First-principles data

Q: What does RPBE on r2SCAN geometries give for interstitial Mg diffusion in hexagonal VN (P6̄m2, No. 187) (remark: not checked against measurements)?
A: The activation energy for migration in the [001] direction is 1.34 eV, the E_m (3D) is 1.43 eV and the highest saddle-point energy along the Mg diffusion path relative to bulk Mg is 11.35 eV.

Q: What does RPBE on r2SCAN geometries give for interstitial Sb diffusion in hexagonal WC (P6̄m2, No. 187) (remark: not checked against measurements)?
A: The E_m in the (001) plane is 4.30 eV, the upper bound on the barrier to 3D long-range migration, E_m is 5.89 eV and the highest saddle-point energy along the Sb diffusion path relative to bulk Sb is 16.94 eV.

Task: estimate the PBEsol on r2SCAN geometries result for vacancy-mediated migration of La in tetragonal Al₃Ru₂ (I4/mmm, No. 139) (substitutional on the Al site, paired with V_Al) (remark: not checked against measurements; activation energies built on it missed their lab check).
Answer: E_m in the (001) plane 2.42 eV, upper bound on the barrier to 3D long-range migration, E_m 4.48 eV and E_saddle,max (solute hops) − E_min (solute–vacancy pair) 2.42 eV

Task: estimate the PBEsol on r2SCAN geometries result for vacancy-mediated migration of Ni in hexagonal AlTi₂C (P6₃/mmc, No. 194) (substitutional on the Al site, paired with V_Al) (remark: not checked against measurements; a lower path may be missing; activation energies built on it missed their lab check).
Answer: E_m in the (001) plane 0.92 eV and E_saddle,max (solute hops) − E_min (solute–vacancy pair) 0.31 eV